DFT results

1. an isolated pair of neutral Be and As atoms, lowest electronic state found, classical scattering by the repulsive part of the potential, by centre-of-mass energy: scalar-relativistic r2SCAN (remark: not checked against measurements) elastic momentum-transfer cross section Qm at 100 eV 1.97 Å², elastic momentum-transfer cross section Qm at 300 eV 1.03 Å², elastic momentum-transfer cross section Qm at 1000 eV 0.440 Å², elastic momentum-transfer cross section Qm at 3000 eV 0.169 Å²
2. AsH3 on am-Al2O3 with a surface OH concentration of 7.2×10¹⁴ cm⁻², coverage 0.90 per nm², intact: r2SCAN+rVV10 (remark: not checked against measurements; one small patch, and a learned potential made the glass; the surface is metastable, as it has a lower form) ΔE_ads (negative means binding) -0.40 eV
3. CH3C(C)CHC(C)CH2 adsorbed on O-precovered Ru(0001) with 3.9 O atoms per nm², 1.02 nm² cell: r2SCAN+rVV10//rev-vdW-DF2 (remark: the same calculation in rev-vdW-DF2 missed its lab check on clean surfaces) E_form using CH4 gas and H2 gas as references 6.99 eV, adsorption energy penalty vs. the clean surface (positive = weaker binding) 1.04 eV
4. H/Si(100)-(2×1) at one H per dimer atom, inhibitor layer of butylphosphonic acid (bound by BuPO3H2 + H* → PC4H10O3* + H2), 1.18 nm² cell: r2SCAN+rVV10 (remark: this method missed its lab check on layers' densities and losses; this layer may not form) stepwise reaction energy per added molecule for a coverage increase from 5.1 to 5.9 molecules/nm² 1.03 eV
5. SiO2(101) (α-cristobalite, single SiOH: 4.9 nm⁻²), F atom (bonded to P; one of 5 alike) of intact adsorbed PF5, coverage 0.61 per nm²: r2SCAN ΔSCF on r2SCAN+rVV10 geometries (remark: not checked against measurements; at best metastable, as a reacted form is lower) ΔEb(F 1s) relative to the P-bound F site in an isolated PF5 molecule (1.54 Å from its non-H neighbor) -2.19 eV, initial-state part of the F 1s shift (relative to F bonded to P in gaseous PF5, 1.54 Å from its heavy neighbour) -1.60 eV, final-state (screening) part of the F 1s shift (relative to F bonded to P in gaseous PF5, 1.54 Å from its heavy neighbour) -0.59 eV
6. process ReOF(g) + e⁻ → ReF(g) + O⁺(g) + 2e⁻: r2SCAN-D4//ωB97X-D3(BJ) (remark: not checked against measurements; a ground state's spin is unsure) thermochemical onset at 0 K 20.84 eV
7. free-standing HfO2 slab (parent phase: polar orthorhombic Pca21, orientation: (101), cation layers: 8), polar axis c, at +3% biaxial strain, with 1 × (OH⁻ added on the positive face and H⁺ added on the negative face) per 39 Å² cell: HSE06 on r2SCAN+rVV10 geometries (remark: not checked against measurements; sensitive to the arrangement of H) E_vac at the face with positive polarisation charge referenced to E_vac at the face with negative polarisation charge 1.96 eV, ionisation energy change ΔIE from the bare film (bulk band-edge reference, two-face average) 0.20 eV
8. gas-phase silylation Mo(CH2CHCH2)Cp(CO)2 + SiH4 → Mo(SiH3)Cp(CO)2 + CH3CHCH2: PW6B95-D3(BJ)//ωB97X-D3(BJ) (remark: not checked against measurements) ΔrH(298 K) 38.3 kJ/mol
9. monoclinic ZrO2(-111), hydroxylated (4.5 bridging OH per nm²), reaction O-H* + HfCl4 → O-HfCl3* + HCl at a full inhibitor layer of butylphosphonic acid (bound by BuPO3H2 + OH* → PC4H10O3* + H2O; 4.5 per nm²), less one molecule per cell,, 1.33 nm² cell: rev-vdW-DF2//r2SCAN+rVV10 (remark: not checked against measurements; other bonds change too; the reference layer relaxed to a lower form; the separated products may be too high) overall reaction energy, separated reactants to separated products 0.20 eV
10. NiSi (Pnma), MnP-type structure, axes b < a < c, in tension along [010], other stresses relaxed: RPBE (remark: not well converged with the k-mesh, so an early peak may not be real) Cauchy stress at 1% tensile strain 0.73 GPa, Cauchy stress at 2.5% tensile strain 2.01 GPa, Cauchy stress at 5% tensile strain 4.30 GPa, Cauchy stress at 7.5% tensile strain 7.16 GPa, Cauchy stress at 10% tensile strain 9.51 GPa, Cauchy stress at 10.6% tensile strain 9.55 GPa
11. LaSi2 (I41/amd), interstitial N: RPBE + defect scattering theory (remark: not checked against measurements; another form has nearly the same energy) Δρ0,avg/c in the dilute limit 18.1 μΩ cm per at.%
12. lanthanum- and tantalum-codoped Hf0.5Zr0.5O2, space group Pbcn (No. 60), cation-site fractions 3.12% La and 3.12% Ta, stress-free, one quasi-random Hf15Zr15LaTaO64 cell: r²SCAN (remark: not checked against measurements) theoretical band gap (counting any defect levels) 4.66 eV
13. InGaZnO4 in a low-density amorphous state at 5.24 g/cm³, O atom (bonded to 1 In and 2 Ga; 2.70 Å from the defect) at an O vacancy holding one H (charge +1; as H on metal; the missing O was bonded to 2 Ga and 1 Zn; nearest metals Ga at 1.9 Å, Zn at 2.7 Å, Ga at 3.1 Å, Zn at 3.2 Å and Ga at 3.3 Å): r²SCAN (remark: such values missed their lab check; a learned potential made the glass) electric quadrupole coupling constant C_Q of the O-17 nucleus 5.81 MHz, asymmetry parameter η of the electric field gradient tensor 0.18
14. F-43m InP containing 3.1×10²⁰ cm⁻³ of Te_P defects (1.56% of P sites), periodic array of neutral dopants, at the undoped r2SCAN+rVV10 lattice, no spin-orbit coupling: r²SCAN (remark: not checked against measurements) energy shift of the top of the valence band on doping, with the cores of the host atoms lined up -0.022 eV, Bloch spectral weight of the VB edge 99 %, proportion of the VBM wavefunction residing on Te 1.1 %, host-core-aligned shift of the conduction band minimum (CBM) with doping -0.016 eV, CBM spectral weight 99 %, Te contribution to the conduction band minimum 0.4 %
15. reaction Ni(iPr-dad)* → Ni* + iPr-dad* on Ni(111), iPr-dad: 1,4-diisopropyl-1,4-diazabutadiene: rev-vdW-DF2 (remark: this method puts whole depositions too far uphill) ΔE_rxn (species adsorbed separately) 0.39 eV
16. a Ge dangling bond (backed by three Ge) near the interface of HfO2 on Ge(001), 0.7 Å into the Ge from interface 2, the lower (001) face of Ge against HfO2, total charge 0, reaction: Ge• + H2 → Ge-H + H: r2SCAN+rVV10 + transition-state theory with a kT/h prefactor (remark: one path at one site in one model; the released atom ends up bonded, not free; an end point may not be fully relaxed; more than one step, with one saddle converged; not checked against measurements) common logarithm of the forward rate coefficient in s⁻¹, with zero-point correction, at 125 °C 4.0, common logarithm of the forward rate coefficient in s⁻¹, with zero-point correction, at 400 °C 7.8